amorphous 3:1:2 indium-gallium-zinc oxide, In atom (bonded to 5 O; 3.84 Å from the defect) at interstitial H (charge -1; as H on metal; nearest metals Zn at 1.7 Å, In at 2.0 Å, Ga at 2.9 Å, Zn at 2.9 Å and Zn at 3.2 Å) by r²SCAN (remark: such values missed their lab check, which had only other elements; a learned potential made the glass; usually not the lowest form at this charge) -> quadrupole coupling C_Q of ¹¹⁵In -212 MHz, field-gradient asymmetry η 0.82
amorphous InZnO_x (In/Zn = 1/2), In atom (bonded to 4 O; to 5 O without the defect; 2.40 Å from the defect) at an O vacancy (charge +2; the missing O was bonded to 3 In and 2 Zn; nearest metals Zn at 2.2 Å, In at 2.4 Å, In at 2.4 Å, Zn at 2.4 Å and In at 2.6 Å) by r²SCAN (remark: such values missed their lab check, which had only other elements; a learned potential made the glass; the sign means little, as η is near 1) -> quadrupole coupling C_Q of ¹¹⁵In 179 MHz, field-gradient asymmetry η 0.99